{"compound": "isolated Bi_ad on Cl:Si(100)-(2×1) (one Si–Cl bond per dimer atom)", "method": "r2SCAN+rVV10", "remark": "the adatom is metastable, as it's lower once it enters or rearranges the surface", "nearest-neighbour distance to Cl at the preferred adsorption site [Å]": 3.93, "perpendicular height over the clean surface's highest atom, in the most favorable site [Å]": 2.84, "Bader charge at the most stable site [e]": 0.07, "absolute value of the Hirshfeld-projected spin moment on the adatom, most stable site [μB]": 2.81}
{"compound": "Ru/Cu(111) (single Ru adatom, 0.25 ML Cl)", "method": "r2SCAN+rVV10", "remark": "the added element's arrangement is assumed", "shortest distance to an Cl atom at the transition state of the lowest-barrier hop [Å]": 2.38, "saddle-point height over the outermost atom of the clean surface, lowest-energy hopping path [Å]": 0.16, "Bader partial charge at the lowest-barrier hop's transition state [e]": 0.64, "absolute Hirshfeld spin moment of the adatom at the saddle point of the easiest hop [μB]": 2.28}